[r2SCAN] ruthenium monoaluminide in No. 221, freestanding NW (wire axis ∥ [100], D = 1.17 nm), 24 atoms per repeat, as Al12Ru12 (remark: this method missed its lab check on elements' work functions; magnetic here, unlike the bulk, perhaps spuriously): work function = 4.42 eV
[HSE06 on r2SCAN geometries] a-InGaZnO₄ at a low density of 5.53 g/cm³, O atom (bonded to 1 In, 1 Ga and 1 Zn; 2.68 Å from the defect) at an O vacancy holding two H (charge +2; as one H on metal and a hydroxyl; the missing O was bonded to 1 Ga and 2 Zn; nearest metals Ga at 2.1 Å, Zn at 2.2 Å, Zn at 2.5 Å, Zn at 3.3 Å and Ga at 3.9 Å) (remark: such values missed their lab check; a learned potential made the glass): oxygen-17 quadrupolar coupling C_Q = 4.90 MHz
[RPBE] Cu/Cu(111), single adatom at an A-type step with alternating Cu and Ge edge atoms (remark: the same calculation in r2SCAN+rVV10 missed its lab check on barriers; the added element's arrangement is assumed): upper-terrace diffusion barrier (hopping) = 0.077 eV, barrier to adatom hopping along the ascending step edge, on the lower terrace side = 0.289 eV, Ea for step descent by hopping (initial state at the upper step edge) = 0.276 eV, Ehrlich–Schwöbel barrier via hopping (saddle-point energy at the step minus that on the terrace) = 0.352 eV, exchange barrier for interlayer transport down the step, measured from the upper-edge site = 0.139 eV, ESB for descent by exchange (descent transition state relative to terrace transition state) = 0.215 eV
[B2GP-PLYP-D3(BJ)//ωB97X-D3(BJ)] gas-phase dissociative electron attachment e⁻ + ZrMeCl → ZrMe + Cl⁻ (remark: not checked against measurements; a ground state's spin is unsure; spin-contaminated): 0 K thermochemical threshold energy = 1.75 eV
[r2SCAN-D4/SMD//B3LYP-D4] HF-induced Si-Si cleavage of the SiGe model cluster SiH₂(OH)-Si(SiH₃)(GeH₃)₂ in water, 3 further explicit waters, etchant at 1 mol/L, associative path (remark: this method missed its lab check): ΔG of the reactant complex vs. separated reactants (25 °C) = 17.7 kJ/mol, ΔG‡(TS1) relative to separated reactants (Si–F formation + 2 H transfers, 25 °C) = 49.9 kJ/mol, ΔG for forming the first intermediate, an adduct, from the separate reactants at 25 °C = 42.4 kJ/mol, ΔG(separated reactants → TS2) for Si–Si bond cleavage at 25 °C = 63.0 kJ/mol, second-intermediate free energy referenced to the free reactants (bond broken, entering group bonded to the centre, 25 °C) = 42.4 kJ/mol, ΔGPC relative to isolated reactants (T = 25 °C) = -76.0 kJ/mol
[LAK on r2SCAN geometries] amorphous In-Ga-Zn oxide (In:Ga:Zn = 4:2:3), O atom (bonded to 2 In, 1 Ga and 1 Zn; 3.61 Å from the defect) at an O vacancy (charge +2; the missing O was bonded to 1 In, 1 Ga and 2 Zn; nearest metals Zn at 2.3 Å, Zn at 2.3 Å, Ga at 2.9 Å, Ga at 3.2 Å and In at 3.7 Å) (remark: such values missed their lab check; a learned potential made the glass; includes a lasting rearrangement of the glass): oxygen-17 quadrupolar coupling C_Q = 3.03 MHz
[transition-state theory on rev-vdW-DF2//r2SCAN+rVV10] amorphous SiO₂ with 4.1 OH/nm², tricarbonyl(trimethylenemethane)ruthenium adsorbed on a full inhibitor layer of butanoic acid (bound by nPrCOOH + OH* → C4H7O2* + H2O; 3.4 per nm²), 1.45 nm² cell, gas at 10 Pa (remark: not checked against measurements; one patch of a glass that a learned potential made; the slab has a lower form; with estimated vibrations): lg θeq for molecular adsorption at 250 °C, with no reactions considered = -8.4
[rev-vdW-DF2//r2SCAN+rVV10] fluorinated anatase TiO2(001), with 4.7 terminal F per nm², etch step *TiF + *O + HF(g) + H2O(g) → *TiF-F + *O-H + H2O(g) (HF splitting its H-F bond over TiF and O, with H2O as the proton's relay), 1.28 nm² cell (remark: not checked against measurements; a barrierless path may exist; a higher saddle may lie on the way; the saddle covers only a later part of the step): transition-state energy relative to the initial state of the path = 0.04 eV, saddle-point energy relative to the separated reactants = -1.16 eV, overall barrier including desorption (largest rise from any state to a later one) = 0.68 eV
[LC-ωPBE-D3(BJ)/SMD//B3LYP-D4] the aqueous cleavage of the Si-Si bond of SiH2(OH)-Si(SiH3)(GeH3)2 (a cluster model of SiGe) by water, 3 further explicit waters, in pure water, a second alternative to the lowest path found, associative path (remark: this method missed its lab check; the vibrations don't confirm a saddle): ΔG‡(25 °C, largest rise from reactants or any earlier minimum) = 98.7 kJ/mol
[r2SCAN-D4//ωB97X-D3(BJ)] gas-phase dissociative electron attachment e⁻ + ZnCl(hmds) → ZnCl + hmds⁻, hmds: bis(trimethylsilyl)amido (remark: not checked against measurements): 0 K thermochemical threshold energy = 1.30 eV
[PBE0-D3(BJ)//ωB97X-D3(BJ)] gas-phase dissociative electron attachment e⁻ + SiMe(OMe) → SiMe + OCH3⁻ (remark: not checked against measurements): 0 K thermochemical threshold energy = 3.10 eV
[BEEF-vdW on rev-vdW-DF2 geometries] unmodified molybdenum (110), ordered monolayer of the alcohol C18H38O (R-OH → RO* + ½ H2, R = octadecyl) (remark: not checked against measurements; a small difference, which magnifies errors): differential reaction energy per molecule from 3.58 to 4.09 molecules/nm² (negative = favorable) = -2.5 eV, differential reaction energy per molecule from 4.09 to 4.77 molecules/nm² (negative = favorable) = -2.2 eV
[B2GP-PLYP-D3(BJ)//ωB97X-D3(BJ)] vapor-phase elimination of atomic Br from PHBr₂ to give PHBr (remark: not checked against measurements): bond cleavage energy at 0 K = 2.61 eV
[HISS] H at an interstitial site in amorphous In-Ga-Zn oxide (In:Ga:Zn = 10:1:1 at. ratio), 177-atom sample no. 1, Fermi level at the conduction band minimum, against ½H2 (remark: a learned potential made the glass; not checked against measurements; includes a lasting rearrangement of the glass): formation energy E_f at the most favorable site for OH with two neighboring trapped electrons at charge -1 = 0.15 eV
[r2SCAN+rVV10] Pca2_1 HfO₂ (001) slab in vacuum (3 cation layers), polar axis c, with 1 × (F⁻ added on the positive face and O replaced by F on the negative face) per 26 Å² cell (remark: not checked against measurements): interplanar spacing of cation planes 1 and 2, indexed from the surface the polarization points toward = 2.385 Å, interplanar spacing of cation planes 2 and 3, indexed from the surface the polarization points toward = 2.475 Å
[RPBE//r2SCAN+rVV10] H/O/TiN(111) with a full O layer on the next-layer N sites and an H:O ratio of 1:3, H sitting on O, reaction RuCp2 → C10H9Ru* + H* (by C-H scission; RuCp2 = bis(cyclopentadienyl)ruthenium), 0.93 nm² cell (remark: not checked against measurements): reaction energy from the separated reactants to the adsorbed products = 2.58 eV